Calculated properties

Calculations on Pt₃La₂Mg₂ (space group R3̄m) with DFT-r2SCAN yield a V/N of 22.8 Å3/atom.

With DFT-HSE06, we obtain for ScCaNaF₆ (space group P3) (using the NaCaYF₆ cell parameters) a ⟨dNN⟩ of 2.205 Å and an average distance from the Sc site to its 9 nearest neighbors of 2.268 Å.

With BLYP, we obtain for La2MnZnAs2Se2 (space group P-4m2) (remark: not the ground state) an average DOS within approximately ±0.4 eV of the Fermi level of 0.700 states/eV per atom and a maximum local spin moment of 3.205 μ_B.

With PET-MAD-S 1.6 (machine-learned potential), we obtain for Zn₅HgSe₂Te₄ (space group P3m1) (remark: without LO-TO splitting) a highest optical phonon frequency at Γ of 225 1/cm.

Calculations on HfSe₃ (space group P2₁/m) (biaxially strained by -3% in the (001) plane, cell otherwise fixed) with rev-vdW-DF2 yield a reflectivity R(λ = 589 nm) of 34.94 %, a n at 589 nm of 2.577, an Im(ñ) at 589 nm of 1.746, a n at 193 nm of 1.782 and an Im(ñ) at 193 nm of 2.216.

With DFT-PBEsol, we obtain for SnPb₄S₄Te (space group I4mm) a directionally averaged hole effective mass (harmonic mean) of 0.345 m₀.

With DFT-HSE06, we obtain for Be₂Cd₃Se₄Te (space group R3m) (+3% uniaxial strain parallel to [0001]) a length of lattice vector a of 4.060 Å, a length of lattice vector c of 53.47 Å, a theoretical density of 5.212 g/cm^3, a ⟨dNN⟩ of 2.494 Å, a shortest Be–neighbor distance in the first coordination shell of 2.237 Å and a maximum first-shell Be–neighbour separation r_max of 2.444 Å.

Calculations on Cu₃Cr₂Ge (space group P6₃/mmc) with SevenNet-0 (machine-learned potential) (remark: not the ground state) yield a wavenumber of the lowest-lying optical phonon at the Brillouin zone centre (negative if imaginary) of 58.05 1/cm.